Calculated properties

amorphous In-Ga-Zn-O (In:Ga:Zn = 3:1:1), O atom (bonded to 4 In; 2.93 Å from the defect) at an O vacancy (charge +2; the missing O was bonded to 2 In and 1 Ga; nearest metals Ga at 2.1 Å, In at 2.2 Å, In at 2.3 Å, In at 3.2 Å and Zn at 3.3 Å); DFT (r2SCAN) (remark: not checked against measurements; a learned potential made the glass; includes a lasting rearrangement of the glass; without the cell's charged background, about 0.2 eV higher per unit of positive charge; with the core hole its sign may differ); initial-state O 1s binding-energy shift (relative to its element's mean in the defect-free film) 0.20 eV; initial-state O 1s binding-energy shift (relative to the same atom without the defect) -0.08 eV
free-standing Hf₀.₅Zr₀.₅O₂ slab (parent phase: polar orthorhombic Pca21, orientation: (111), cation layers: 6), polar axis c, Hf and Zr in alternate planes, 1×2 cell, with 2 × (OH⁻ added on the positive face and H⁺ added on the negative face), doped with 1 Si for Hf per 91 Å² cell, dopants in the middle layers; LDA on r2SCAN+rVV10 geometries (remark: not checked against measurements); solution energy (taking up α-cristobalite and giving off monoclinic HfO2) 1.921 eV per Si
reaction Ru(C6H6)(chd)* → Ru(C6H6)* + chd* on Ru(10-15) precovered with 11.8 H per nm², 1.69 nm² cell, chd: 1,3-cyclohexadiene; optB88-vdW//rev-vdW-DF2 (remark: the same calculation in rev-vdW-DF2 missed its lab check on clean surfaces' barriers; DFT didn't follow the whole path); energy of the transition state relative to the gas-phase reactant -2.06 eV; energy of the transition state less that on the clean surface, both relative to the gas 1.51 eV
gas-phase ion-pair formation e⁻ + Hf(OMe)4(thf) → Hf(OMe)3(thf)⁺ + OCH3⁻ + e⁻, thf: tetrahydrofuran; PBE0-D3(BJ)//ωB97X-D3(BJ) (remark: not checked against measurements); thermochemical threshold energy at 0 K 7.37 eV
InGaZnO₄ in the amorphous state, Ga atom (bonded to 4 O; to 5 O without the defect; 2.15 Å from the defect) at an O vacancy with one H 2.3 Å away (charge -1; as H on metal; the missing O was bonded to 3 In and 1 Ga; the metals nearest to the vacant site are In at 1.9 Å, In at 1.9 Å, Ga at 2.1 Å, In at 2.6 Å and Ga at 3.6 Å); DFT (r2SCAN) (remark: not checked against measurements; a learned potential made the glass; it may ionize in a larger cell; metals trap two of the electrons, and in HSE06 such forms are almost never as stable as charge +1; without the cell's charged background, about 0.2 eV higher per unit of positive charge; with the core hole its sign may differ); initial-state Ga 1s binding-energy shift (relative to its element's mean in the defect-free film) 0.61 eV; initial-state Ga 1s binding-energy shift (relative to the same atom without the defect) 0.29 eV
amorphous In-Ga-Zn oxide (In:Ga:Zn = 1:1:2), 19 O atoms (those within 4 Å of the defect) at an O vacancy with one H 3.7 Å away (charge -1; as H on metal; the missing O was bonded to 2 Ga and 1 Zn; the metals nearest to the vacant site are Zn at 1.4 Å, In at 1.9 Å, Zn at 2.3 Å, Ga at 3.0 Å and Zn at 3.3 Å); DFT (r2SCAN) (remark: not checked against measurements; a learned potential made the glass; metals trap two of the electrons, and in HSE06 such forms are almost never as stable as charge +1; without the cell's charged background, about 0.2 eV higher per unit of positive charge); mean initial-state O 1s binding-energy shift (relative to the same atoms without the defect) -0.09 eV
amorphous In-Ga-Zn-O (In:Ga:Zn = 3:2:1), O atom (neighbours In at 2.10 Å (which has 6 O), Ga at 2.13 Å (5 O), In at 2.17 Å (6 O), In at 2.18 Å (5 O)), defect-free, quenched sample 3, 1 eV broadening, energy scale calibrated to ZnO's measured peak; LAK with a full core hole on r2SCAN geometries (remark: such values missed their lab check; a learned potential made the glass); onset of the O K-edge absorption (where the cross-section reaches 0.25 Mb) 531.77 eV; centroid of the O K-edge absorption (over 528 to 548 eV) 538.20 eV; peak energy of the O K-edge absorption (1st of 3 peaks) 533.5 eV; peak energy of the O K-edge absorption (2nd of 3 peaks) 538.3 eV; peak energy of the O K-edge absorption (3rd of 3 peaks) 540.3 eV
zero-bias MIM junction of FE ZrO₂(111) (Pca2_1) with Ru(0001) on both sides, 6 cation planes thick, hcp Ru strained to fit the film, abrupt single-domain model, polarization counted from cubic fluorite, with 1 O added for each outermost cation at its top interface, polarized toward the top interface; RPBE on r2SCAN+rVV10 geometries (remark: the same calculation in HSE06 missed its lab check); electron barrier (interface that the polarization points away from) 1.45 eV; electron barrier (interface that the polarization points toward) 1.90 eV; hole barrier (interface that the polarization points away from) 2.47 eV; hole barrier (interface that the polarization points toward) 2.02 eV
reaction 1/2 [CoCl2]2(g) + SiH4(g) → Co(s) + SiCl2(g) + 2 H2(g); r2SCAN+rVV10//rev-vdW-DF2 (remark: this method missed its lab check, putting depositions too far uphill); electronic reaction energy -0.11 eV; reaction free energy with each gas at 1 bar (200 °C) -0.98 eV; reaction free energy with each gas at 1 bar (300 °C) -1.14 eV; reaction free energy with each gas at 1 bar (400 °C) -1.30 eV
H-containing O vacancy near the Al₂O₃ interface with the 4H-SiC(0001) face, 0.8 Å into the amorphous Al2O3 from interface 1, the Si face, (0001), of 4H-SiC against Al2O3; DFT (r2SCAN) (remark: one site in one model; the glass itself may hold the carrier; includes a wider rearrangement of the stack; the same calculation in HSE06 missed its lab check); transition level above valence band of 4H-SiC (+1/-1) 2.44 eV
bixbyite In₂O₃, Se at the O position, net spin 0 μB at charge +4 and 1 μB at charge +3; hybrid DFT (HSE06) (remark: it has rearranged away from the named sites; one charge is never the lowest (negative U); such values missed their lab check); relaxation energy (charge +4, from the geometry of charge +3) 2.03 eV; Huang Rhys factor (charge +4, from the geometry of charge +3) 59; effective phonon energy (charge +4, along the +4/+3 configuration coordinate) 32 meV; effective phonon energy (charge +3, along the +4/+3 configuration coordinate) 21 meV
Si₅₂N₅₆H₁₆ model of Si-rich a-SiN:H with 13% hydrogen content, one Ar atom, at one cell's lowest site, centred 2.22 Å from the nearest atom of the undisturbed glass, closest contact Ar to H 2.39 Å; rev-vdW-DF2 on r2SCAN+rVV10 geometries (remark: not checked against measurements; the glass is a bond-switching model); solution energy (from the free gas, negative if bound) 0.21 eV
amorphous In-Ga-Zn-O (In:Ga:Zn = 1:4:1), O atom (bonded to 1 In, 1 Ga and 1 Zn; to 1 In, 2 Ga and 1 Zn without the defect; 2.98 Å from the defect) at an O vacancy with one H 2.6 Å away (charge -1; as H on metal; the missing O was bonded to 1 In and 2 Ga; the metals nearest to the vacant site are Ga at 1.4 Å, In at 1.9 Å, Ga at 2.1 Å, Zn at 3.1 Å and Ga at 3.4 Å); DFT (r2SCAN) (remark: not checked against measurements; a learned potential made the glass; metals trap two of the electrons, and in HSE06 such forms are almost never as stable as charge +1; without the cell's charged background, about 0.2 eV higher per unit of positive charge; with the core hole its sign may differ); initial-state O 1s binding-energy shift (relative to its element's mean in the defect-free film) -0.29 eV; initial-state O 1s binding-energy shift (relative to the same atom without the defect) -0.25 eV
vacant O site near the interface between SiO₂ and relaxed Si₀.₂₅Ge₀.₇₅(001), 2.9 Å into the amorphous SiO2 from interface 2, at a site bonded to 2 Si; hybrid DFT (HSE06) (remark: one site in one model); net spin moment (charge state 0) 0.00 μB; shortest distance across the vacancy, Si-Si (charge state 0) 2.38 Å
a Si vacancy near the interface of HfO2/SiO2 on Si(110), 0.8 Å into the Si from interface 1, the upper (110) face of Si against SiO2, at a site bonded to 1 O + 3 Si; HISS (remark: one site in one model; one charge is only metastable; includes a wider rearrangement of the stack; the carrier is trapped on other atoms nearby; the same calculation in HSE06 missed its lab check); transition level above valence band of Si (0/-1) 1.63 eV; transition level above valence band of Si (-1/-2) 1.79 eV
4H-SiC(0001) slab whose top Si atoms each carry one OH, reaction O-H* + SiH3(NiPr2) → O-SiH3* + HNiPr2 (first ligand exchange), 0.98 nm² cell; ωB97M-V//r2SCAN+rVV10 with a CCSD(T) cluster correction (remark: not checked against measurements; on the hexagonally stacked one of this polytype's two terraces; the by-product is still bonded); reaction energy (from the separated reactants to the adsorbed products, before desorption) -0.35 eV
θ-Al₂O₃ [C2/m], Hf at the Al position complexed with Mg at the Al position, in its lowest form at each charge; hybrid DFT (HSE06) (remark: the supercell may bias an open shell's anisotropy; not checked against measurements); lowest principal value of the elastic dipole (positive if it expands the crystal) (charge +1, Fermi level at the valence band top) 17.2 eV; middle principal value of the elastic dipole (positive if it expands the crystal) (charge +1, Fermi level at the valence band top) 23.1 eV; highest principal value of the elastic dipole (positive if it expands the crystal) (charge +1, Fermi level at the valence band top) 25.5 eV
amorphous In-Ga oxide (In:Ga = 1:5), O atom (of those within 4 Å) whose 1s level changes most at an O vacancy (charge 0); LAK with a full core hole on r2SCAN geometries (remark: such values missed their lab check; a learned potential made the glass; some sites include a lasting rearrangement of the glass); onset of the O K-edge absorption (where the cross-section reaches 0.25 Mb, with 1 eV broadening, calibrated to ZnO's measured peak, mean over 32 sites) 532.02 eV; onset of the O K-edge absorption (where the cross-section reaches 0.25 Mb, with 1 eV broadening, calibrated to ZnO's measured peak, lowest of 32 sites) 531.06 eV; onset of the O K-edge absorption (where the cross-section reaches 0.25 Mb, with 1 eV broadening, calibrated to ZnO's measured peak, highest of 32 sites) 533.03 eV; scatter (1σ) of the onset of the O K-edge absorption (over 32 sites) 0.53 eV; onset of the O K-edge absorption (where the cross-section reaches 0.25 Mb, with 1 eV broadening, calibrated to ZnO's measured peak, mean over the 4 sites where it's bonded to 2 Ga) 531.37 eV; onset of the O K-edge absorption (where the cross-section reaches 0.25 Mb, with 1 eV broadening, calibrated to ZnO's measured peak, mean over the 15 sites where it's bonded to 3 Ga) 532.25 eV
V₂AlC [P6₃/mmc], Sb at the vanadium position; PBEsol on r2SCAN geometries (remark: not checked against measurements); solution energy (against bulk Sb and bulk V) 5.16 eV
Si+Ti co-substituted ZrO₂ with the tetragonal P42/nmc structure (cation-site fractions: 3.12% Si, 3.12% Ti), stress-free, one quasi-random Zr30SiTiO64 cell; DFT (PBEsol) (remark: not checked against measurements); mean optical permittivity 5.54
2H-MoS₂, Nb at the Mo position complexed with the H interstitial, 2H polytype, at the measured lattice, charge 0, atom: S with 1 H at 1.36 Å, 2 Mo at 2.38 Å and 1 Nb at 2.42 Å, 1.4 Å from the defect; r2SCAN ΔSCF (remark: such values missed their lab check, which had only other elements); core-level S 2p binding-energy shift (relative to the perfect crystal) 1.54 eV; initial-state part of the S 2p shift (relative to the perfect crystal) 1.22 eV; final-state (screening) part of the S 2p shift (relative to the perfect crystal) 0.32 eV
wurtzite ZnO [P63mc], interstitial Ni, charge +2, 2 unpaired electrons; hybrid DFT (HSE06); on-site force constant of Ni (softest direction) 10.4 eV/Å²; on-site force constant of Ni (intermediate direction) 14.3 eV/Å²; on-site force constant of Ni (stiffest direction) 14.3 eV/Å²
subsurface interstitial H under the Co/Si-terminated CoSi2(110) surface, the most weakly bound atom of an adsorbed layer of 9.9 H atoms/nm² (8 per cell), with the others left on the surface, most stable site up to 2.15 Å deep; BEEF-vdW on rescaled rev-vdW-DF2 geometries (remark: the same calculation in rev-vdW-DF2 missed its lab check on pure metals; reference state: metastable, as a structure with another adatom moved lies lower); energy relative to H on the surface 1.24 eV
monoclinic Ga₂O₃, Fe at the Ga position complexed with the H interstitial, on the Ga site with 6 O neighbours at a mean 2.00 Å, net spin 5 μB at charge +1 and 4 μB at charge 0, in a metastable form at charge +1; hybrid DFT (HSE06) (remark: such values missed their lab check); relaxation energy (charge +1, from the geometry of charge 0) 1.00 eV; Huang Rhys factor (charge +1, from the geometry of charge 0) 20; effective phonon energy (charge +1, along the +1/0 configuration coordinate) 44 meV; relaxation energy (charge 0, from the geometry of charge +1) 0.98 eV; Huang Rhys factor (charge 0, from the geometry of charge +1) 20; effective phonon energy (charge 0, along the +1/0 configuration coordinate) 41 meV
loss of one H atom from adsorbed CHCHCHCHCHCHO to the Rh(100) surface, leaving CHCHCCHCHCHO* and H*; optB88-vdW//rev-vdW-DF2 (remark: not checked against measurements); reaction energy (each species adsorbed separately) -0.03 eV
amorphous indium zinc oxide with an atomic In:Zn ratio of 5:1, O atom (bonded to 3 In and 1 Zn; 2.79 Å from the defect) at an O vacancy holding two H (charge +2; as one H on metal and a hydroxyl; the missing O was bonded to 3 In; nearest metals In at 2.0 Å, In at 2.3 Å, In at 2.7 Å, Zn at 2.8 Å and In at 3.5 Å); DFT (r2SCAN) (remark: not checked against measurements; a learned potential made the glass; without the cell's charged background, about 0.2 eV higher per unit of positive charge; with the core hole its sign may differ); initial-state O 1s binding-energy shift (relative to its element's mean in the defect-free film) 0.13 eV; initial-state O 1s binding-energy shift (relative to the same atom without the defect) 0.34 eV
the reaction Cu(hfac)(cod)* → Cu(cyclo[CCH2CH2CHCHCH2CH2CH])(hfac)* + H* on Al-terminated θ-CuAl2(001) precovered with 13.7 H per nm², 1.83 nm² cell, cod: 1,5-cyclooctadiene, hfac: hexafluoroacetylacetonate; rev-vdW-DF2 (remark: this method missed its lab check on clean surfaces' barriers; the barrier may be too high, as the path starts above the reactants' lowest state; the surface itself rearranges; the layer rearranges into a higher form than its reference, and a lower one may exist; may include a further rebuilding of the surface; a lower path, on which other bonds change too, may exist; any barrier to entering the layer is left out); energy of the transition state relative to the gas-phase reactant -0.38 eV
cubic Y2O3 [Ia-3], Ca on Y's site next to F on O's site, charge -1, spin 1/2, on the Y site with 6 O at a mean 2.28 Å, about C1 symmetry, nucleus: Ca with 5 O at 2.27 to 2.38 Å and 1 F at 2.30 Å, part of the defect, 4.24 Å from the atom with the most spin; hybrid DFT (HSE06); quadrupole coupling eQVzz/h of ⁴³Ca -4.08 MHz; field-gradient asymmetry η 0.07; net spin on the atom (in its Voronoi cell) 0.001 electrons; net s spin on the atom (in its PAW sphere) 0.001 electrons
GaN(10-10), with one NH2 on each top Ga and one H on each top N, S atom (in SH; bonded to H, and to Ga of the surface; accepting 2 H bonds from N, donating an H bond to N) of the adsorbed product of the step NH2* + H2S → SH* + NH3, coverage 1.01 per nm²; r2SCAN ΔSCF on r2SCAN+rVV10 geometries (remark: not checked against measurements; the product may have lower forms); core-level S 2p3/2 binding-energy shift (relative to S bonded to 2 H in gaseous H2S) -4.08 eV; initial-state part of the S 2p3/2 shift (relative to S bonded to 2 H in gaseous H2S) -1.40 eV; final-state (screening) part of the S 2p3/2 shift (relative to S bonded to 2 H in gaseous H2S) -2.68 eV
one additional C atom incorporated in an amorphous Ir₄₅Ta₅₅ matrix, in one cell, at the highest saddle of the easiest endless path, with nearby atoms Ir 1.99, Ta 2.07, Ta 2.22, Ta 2.24, Ta 2.45 Å away; DFT (r2SCAN) (remark: a learned potential made the glass); Bader charge of C -1.33 e; rough partial volume of C 5.9 Å³; largest displacement of a host atom (one of Ir) 0.57 Å
AuAl₂ [Fm3̄m], Be diffusion by exchange with a vacancy, on Al's site, paired with a vacancy of Al, rich limits set by the pure elements or spontaneous vacancies, ignoring other compounds; RPBE on r2SCAN geometries (remark: the same calculation in r2SCAN missed its lab check; diffusion in real samples may be far faster); activation energy of diffusion with equilibrium vacancies (Au-rich) 1.83 eV; activation energy of diffusion with equilibrium vacancies (Al-rich) 2.46 eV
substitutional N on a threefold-coordinated Ge site with three Ge neighbors near the GeO₂/Ge(001) interface, 1.5 Å into the Ge from interface 2; DFT (r2SCAN) (remark: one site in one model; shallow levels aren't counted); stable charge across the gap of Ge 0.00 e